Simulation summary

| Crystal | Space group | Method | Result |
|---|---|---|---|
| Ta$_{6}$RhPd | Pm$\bar{3}$, No. 200 | r2SCAN meta-GGA | N_5d(E$_{F}$) of Ta in states/(eV·Ta atom) 0.62; N_4d(E$_{F}$) of Rh in states/(eV·Rh atom) 0.42; N_4d(E$_{F}$) of Pd in states/(eV·Pd atom) 0.54 |
| Ba$_{8}$In$_{2}$Sn | C2/m, No. 12 | r2SCAN meta-GGA | N_5d(E$_{F}$) of Ba in states/(eV·Ba atom) 0.35; N_5s(E$_{F}$) of In in states/(eV·In atom) 0.017; N_5p(E$_{F}$) of In in states/(eV·In atom) 0.27; N_5s(E$_{F}$) of Sn in states/(eV·Sn atom) 0.017; N_5p(E$_{F}$) of Sn in states/(eV·Sn atom) 0.12 |
| Ba$_{2}$RhPt$_{3}$Sn$_{4}$ | P$\bar{4}$m2, No. 115 | r2SCAN meta-GGA | N_5d(E$_{F}$) of Ba in states/(eV·Ba atom) 0.49; N_4d(E$_{F}$) of Rh in states/(eV·Rh atom) 0.81; N_5d(E$_{F}$) of Pt in states/(eV·Pt atom) 0.29; N_5s(E$_{F}$) of Sn in states/(eV·Sn atom) 0.050; N_5p(E$_{F}$) of Sn in states/(eV·Sn atom) 0.51 |
| Ti$_{4}$NbBi$_{4}$ | I4/m, No. 87 | r2SCAN meta-GGA | N_3d(E$_{F}$) of Ti in states/(eV·Ti atom) 1.14; N_4d(E$_{F}$) of Nb in states/(eV·Nb atom) 0.47; N_6s(E$_{F}$) of Bi in states/(eV·Bi atom) 0.010; N_6p(E$_{F}$) of Bi in states/(eV·Bi atom) 0.16 |
| Y$_{2}$Cu$_{2}$Ga | Immm, No. 71 | r2SCAN meta-GGA | N_4d(E$_{F}$) of Y in states/(eV·Y atom) 0.93; N_3d(E$_{F}$) of Cu in states/(eV·Cu atom) 0.089; N_4s(E$_{F}$) of Ga in states/(eV·Ga atom) 0.034; N_4p(E$_{F}$) of Ga in states/(eV·Ga atom) 0.41 |
| BaLa2Mn2O7 | I4/mmm | r2SCAN+U | N_5d(E$_{F}$) of Ba in states/(eV·Ba atom) 0.002; N_5d(E$_{F}$) of La in states/(eV·La atom) 0.006; N_4f(E$_{F}$) of La in states/(eV·La atom) 0.003; N_3d(E$_{F}$) of Mn in states/(eV·Mn atom) 0.23; N_2p(E$_{F}$) of O in states/(eV·O atom) 0.060 |
| Mg$_{2}$RhZn$_{3}$ | R$\bar{3}$m, No. 166 | r2SCAN meta-GGA | N_4d(E$_{F}$) of Rh in states/(eV·Rh atom) 0.58; N_3d(E$_{F}$) of Zn in states/(eV·Zn atom) 0.011 |
| SnTe$_{2}$ | Pbca, No. 61 | r2SCAN+rVV10 | N_5s(E$_{F}$) of Sn in states/(eV·Sn atom) 0.019; N_5p(E$_{F}$) of Sn in states/(eV·Sn atom) 0.093; N_5s(E$_{F}$) of Te in states/(eV·Te atom) 0.017; N_5p(E$_{F}$) of Te in states/(eV·Te atom) 0.16 |
| HfZrZn$_{2}$Ga$_{2}$ | P$\bar{3}$m1, No. 164 | r2SCAN meta-GGA | N_5d(E$_{F}$) of Hf in states/(eV·Hf atom) 0.73; N_4d(E$_{F}$) of Zr in states/(eV·Zr atom) 0.78; N_3d(E$_{F}$) of Zn in states/(eV·Zn atom) 0.016; N_4s(E$_{F}$) of Ga in states/(eV·Ga atom) 0.008; N_4p(E$_{F}$) of Ga in states/(eV·Ga atom) 0.12 |
| Y$_{6}$Mg$_{5}$Al | Cmmm, No. 65 | r2SCAN meta-GGA | N_4d(E$_{F}$) of Y in states/(eV·Y atom) 1.50; N_3p(E$_{F}$) of Al in states/(eV·Al atom) 0.33 |
| Co6Ni8Pt | R-3 | r2SCAN meta-GGA | N_3d(E$_{F}$) of Co in states/(eV·Co atom) 1.01; N_3d(E$_{F}$) of Ni in states/(eV·Ni atom) 0.91; N_5d(E$_{F}$) of Pt in states/(eV·Pt atom) 0.43 |
| Zr$_{5}$RhCu$_{4}$ | P4/mmm, No. 123 | r2SCAN meta-GGA | N_4d(E$_{F}$) of Zr in states/(eV·Zr atom) 0.88; N_4d(E$_{F}$) of Rh in states/(eV·Rh atom) 0.56; N_3d(E$_{F}$) of Cu in states/(eV·Cu atom) 0.13 |
| HfNbFeSi$_{2}$ | C2/m, No. 12 | r2SCAN meta-GGA | N_5d(E$_{F}$) of Hf in states/(eV·Hf atom) 0.53; N_4d(E$_{F}$) of Nb in states/(eV·Nb atom) 1.04; N_3d(E$_{F}$) of Fe in states/(eV·Fe atom) 1.00; N_3p(E$_{F}$) of Si in states/(eV·Si atom) 0.11 |
| RuZn$_{15}$ | P$\bar{6}$m2, No. 187 | r2SCAN meta-GGA | N_4d(E$_{F}$) of Ru in states/(eV·Ru atom) 1.09; N_3d(E$_{F}$) of Zn in states/(eV·Zn atom) 0.008 |
| V$_{4}$CrNi | P4/mmm, No. 123 | r2SCAN meta-GGA | N_3d(E$_{F}$) of V in states/(eV·V atom) 0.78; N_3d(E$_{F}$) of Cr in states/(eV·Cr atom) 0.67; N_3d(E$_{F}$) of Ni in states/(eV·Ni atom) 0.84 |
| La2NiPt4Sn3 | P-4m2 | r2SCAN meta-GGA | N_5d(E$_{F}$) of La in states/(eV·La atom) 0.73; N_4f(E$_{F}$) of La in states/(eV·La atom) 0.096; N_3d(E$_{F}$) of Ni in states/(eV·Ni atom) 1.70; N_5d(E$_{F}$) of Pt in states/(eV·Pt atom) 0.37; N_5s(E$_{F}$) of Sn in states/(eV·Sn atom) 0.043; N_5p(E$_{F}$) of Sn in states/(eV·Sn atom) 0.52 |
| YNi$_{2}$Ge | R$\bar{3}$m, No. 166 | r2SCAN meta-GGA | N_4d(E$_{F}$) of Y in states/(eV·Y atom) 0.56; N_3d(E$_{F}$) of Ni in states/(eV·Ni atom) 0.52; N_4s(E$_{F}$) of Ge in states/(eV·Ge atom) 0.017; N_4p(E$_{F}$) of Ge in states/(eV·Ge atom) 0.43 |
| ScMg$_{2}$Rh$_{2}$ | Cmmm, No. 65 | r2SCAN meta-GGA | N_3d(E$_{F}$) of Sc in states/(eV·Sc atom) 0.33; N_4d(E$_{F}$) of Rh in states/(eV·Rh atom) 0.17 |
| YScCr$_{2}$Si$_{2}$C | Cm, No. 8 | r2SCAN meta-GGA | N_4d(E$_{F}$) of Y in states/(eV·Y atom) 0.40; N_3d(E$_{F}$) of Sc in states/(eV·Sc atom) 0.51; N_3d(E$_{F}$) of Cr in states/(eV·Cr atom) 0.61; N_3p(E$_{F}$) of Si in states/(eV·Si atom) 0.10; N_2p(E$_{F}$) of C in states/(eV·C atom) 0.054 |
| Sc3CoIn3Sn2 | P-62m | r2SCAN meta-GGA | N_3d(E$_{F}$) of Sc in states/(eV·Sc atom) 0.63; N_3d(E$_{F}$) of Co in states/(eV·Co atom) 0.34; N_5s(E$_{F}$) of In in states/(eV·In atom) 0.023; N_5p(E$_{F}$) of In in states/(eV·In atom) 0.13; N_5s(E$_{F}$) of Sn in states/(eV·Sn atom) 0.010; N_5p(E$_{F}$) of Sn in states/(eV·Sn atom) 0.094 |
| Pd$_{2}$AsTe | P$\bar{6}$m2, No. 187 | r2SCAN meta-GGA | N_4d(E$_{F}$) of Pd in states/(eV·Pd atom) 0.36; N_4s(E$_{F}$) of As in states/(eV·As atom) 0.094; N_4p(E$_{F}$) of As in states/(eV·As atom) 0.50; N_5s(E$_{F}$) of Te in states/(eV·Te atom) 0.046; N_5p(E$_{F}$) of Te in states/(eV·Te atom) 0.59 |
| ScNb2C2 | C2/c | r2SCAN meta-GGA | N_3d(E$_{F}$) of Sc in states/(eV·Sc atom) 0.41; N_4d(E$_{F}$) of Nb in states/(eV·Nb atom) 0.58; N_2p(E$_{F}$) of C in states/(eV·C atom) 0.091 |
| Pd$_{2}$AuSb | P4/mmm, No. 123 | r2SCAN meta-GGA | N_4d(E$_{F}$) of Pd in states/(eV·Pd atom) 0.30; N_5d(E$_{F}$) of Au in states/(eV·Au atom) 0.060; N_5s(E$_{F}$) of Sb in states/(eV·Sb atom) 0.079; N_5p(E$_{F}$) of Sb in states/(eV·Sb atom) 0.37 |
| CuAuGa | I4mm, No. 107 | r2SCAN meta-GGA | N_3d(E$_{F}$) of Cu in states/(eV·Cu atom) 0.095; N_5d(E$_{F}$) of Au in states/(eV·Au atom) 0.065; N_4s(E$_{F}$) of Ga in states/(eV·Ga atom) 0.12; N_4p(E$_{F}$) of Ga in states/(eV·Ga atom) 0.30 |